Computed values

| Crystal | Symmetry | Method | Remark | Computed energy gap [eV] | experiment |
|---|---|---|---|---|---|
| SrZnP2 | Pnma | r2SCAN | - | 0.00 | - |
| monoclinic ordered K₁.₅Na₀.₅RuO₄ | C2/c, No. 15 | HSE06 | - | 2.59 | - |
| BiInAl2Se6 | C2/c | HSE06 | - | 1.65 | - |
| monoclinic Pd₃Ni₂Fe₂ | C2/m, No. 12 | HSE06 | - | 0.00 | - |
| orthorhombic Ni₂Zr₃Si₃ | Cmcm, No. 63 | r2SCAN | - | 0.00 | - |
| monoclinic As₂O₃ | C2, No. 5 | HSE06 | - | 4.52 | As2O3 (phase not stated): band gap = 4.0 eV (approximate value) |
| tetragonal ordered Na₀.₅Li₀.₅TlCl₄ | I4̄, No. 82 | HSE06 | - | 3.28 | - |
| tetragonal Al₈Mn₄Pr | I4/mmm, No. 139 | r2SCAN | 4f levels left out | 0.00 | - |
| La2Ni3Sb4 | P-4m2 | HSE06 | - | 0.00 | - |
| rhombohedral InY₃Rb₄O₈ | R3̄m, No. 166 | HSE06 | - | 4.30 | - |
| CsNaTiO3 | Cmcm | HSE06 | - | 5.16 | - |
| orthorhombic AuYSrSe₃ | Cmcm, No. 63 | HSE06 | - | 2.02 | - |